Computed values

Zr2MoN2 in No. 129 was studied in PBEsol, where its phonon-limited resistivity at 300 K equals 11.7 μΩ cm.

Ni9In7Ga2 in No. 189 was studied in r2SCAN, where its phonon-limited resistivity at 300 K equals 8.8 μΩ cm.

Zr5Zn2 in No. 139 was studied in r2SCAN, where its phonon-limited resistivity at 300 K equals 64.5 μΩ cm.

Within r2SCAN, YbNiSi2 in Cmcm is found to have a phonon-limited resistivity at 300 K of 21.4 μΩ cm.

Within r2SCAN, Li4Mg2GaAl in No. 160 is found to have a phonon-limited resistivity at 300 K of 12.0 μΩ cm.

Hf2TiB4N in No. 166 was studied in r2SCAN, where its phonon-limited resistivity at 300 K equals 11.8 μΩ cm.

Within r2SCAN, platinum digermanide (PtGe2) in No. 58 is found to have a phonon-limited resistivity at 300 K of 27.6 μΩ cm. Experimentally, PtGe2 (Pnnm) has a resistivity of 28.2 μΩ cm.

Within r2SCAN, HfPd2Ag3 in No. 129 is found to have a phonon-limited resistivity at 300 K of 15.2 μΩ cm.

HoVB4 in No. 65 was studied in r2SCAN, where its phonon-limited resistivity at 300 K equals 28.3 μΩ cm.

Within PBEsol, Ti3BeB5 in P-62m is found to have a phonon-limited resistivity at 300 K of 7.5 μΩ cm.

Sc2SnN in P63/mmc was studied in r2SCAN, where its phonon-limited resistivity at 300 K equals 17.3 μΩ cm.

Within r2SCAN, Cs6SBr in No. 12 (remark: relaxed again to a b axis 6% longer than its try's) is found to have a phonon-limited resistivity at 300 K of 40.2 μΩ cm.

HfZrN2 in No. 166 was studied in r2SCAN, where its phonon-limited resistivity at 300 K equals 18.8 μΩ cm.

Li2PdAu in No. 123 was studied in r2SCAN, where its phonon-limited resistivity at 300 K equals 4.1 μΩ cm.

Ta2V3Si in P63/mmc was studied in r2SCAN, where its phonon-limited resistivity at 300 K equals 71.8 μΩ cm.

NaPt3O6 in No. 65 was studied in PBEsol, where its phonon-limited resistivity at 300 K equals 16.4 μΩ cm.